Simulation summary

crystal  symmetry  functional  result
RhAg2Cu2Al5  Cm  r²SCAN+rVV10  volume per atom 15 Å³ per atom
yttrium niobium iron germanide Y$_2$Nb$_3$FeGe$_4$  C222  DFT-r2SCAN  density of states N(E) averaged over approximately E$_F$ ± 0.2 eV 0.386 states/eV per atom; DOS spin polarization near E$_F$ 32.19 %; largest on-site spin moment 2.830 μB